| Crystal | Space group | System | Theory | Remark | Result |
|---|---|---|---|---|---|
| Na2HgPb | Cmcm | r²SCAN geometry, cell setting with c < b < a | LAK + Boltzmann transport with a constant mean free path | not checked against measurements | transverse ordinary magnetoresistance Δρ/ρ0 (three-axis mean, B × mean free path = 100 T·nm) 6.3 %; transverse ordinary magnetoresistance Δρ/ρ0 (three-axis mean, B × mean free path = 1000 T·nm) 180 %; longitudinal orbital magnetoresistance Δρ/ρ at Bℓ = 100 T nm, averaged over three axes 2.5 %; longitudinal orbital magnetoresistance Δρ/ρ at Bℓ = 1000 T nm, averaged over three axes 34 % |
| m-hafnium(IV) oxide | - | substitutional P on the O site, oxygen site having 4 hafnium neighbours, mean distance 2.20 Å, excess of spin-up over spin-down worth 0 μB at charge +3 and 1 μB at charge +2, charge +2 relaxed to a metastable form | DD-r²SCAN | it has rearranged away from the named sites; one charge is never the lowest (negative U); such values missed their lab check | vertical emission energy for radiative electron capture at charge state +3 0.54 eV; vertical photoionisation energy for electron release from charge state +2 2.86 eV |
| aqueous conversion of [Ga(H2P2O7)(H2O)4]⁺ (octahedral, singlet, ligand bound by 2 phosphoryl O, protonated at phosphoryl O ×2) to [Ga(H2P2O7)(H2O)5]⁺ (octahedral, singlet, ligand bound by 1 phosphoryl O, protonated at phosphoryl O ×2) | - | balanced by liquid water; ligand, in any protonation state: pyrophosphate | ωB97M-V/SMD//B3LYP-D4 with no outer waters | not checked against measurements | standard Gibbs free energy change at 25 °C 14.5 kJ/mol |
| the gas-phase dissociation SnH2(CF3) → SnH(CF3) + H | - | - | PBE0-D3(BJ)//ωB97X-D3(BJ) | not checked against measurements | bond dissociation energy (BDE) at 0 K 1.89 eV |
| tetragonal (P42/nmc) phase of Hf0.5Zr0.5O2 with cation-site Y on 6.25% of cation sites and anion-site F on 3.12% of anion sites | - | stress-free, Hf15Zr15Y2O62F2 SQS supercell, one configuration | r²SCAN+rVV10 | this method missed its lab check | energy difference from the polar Pca2_1 phase, E − E(Pca2_1) 48.6 meV per formula unit |
| isolated slab of 4 cation layers cleaved from bulk α-Ga2O3 (corundum, R-3c) along the (11-20) plane | - | hkl relative to a 5.0 Å × 5.0 Å × 13.4 Å cell, unpassivated | PBEsol on r²SCAN+rVV10 geometries | not checked against measurements | energy of the crystal that it was cut from relative to the bulk β (C2/m) phase 24.7 meV per cation |
| the reaction AlHBr2* → AlBr2* + H* on Mo(110) | - | - | RPBE//rev-vdW-DF2 | - | forward activation barrier from the adsorbed reactant 0.08 eV; TS energy vs. gas-phase reactant -1.88 eV |
| Cu (copper) | Fm-3m | uniaxial tension along [100] superimposed on a constant hydrostatic tensile stress of 2 GPa, other stress components relaxed, stress and strain relative to the hydrostatic state | r2SCAN meta-GGA | past the first instability in r2SCAN | lateral strain normal to both the tensile axis and [010] at 37.5% elongation -6.2 %; lateral strain normal to both the tensile axis and [010] at 40% elongation -6.4 %; lateral strain normal to both the tensile axis and [010] at 42.5% elongation -6.5 % |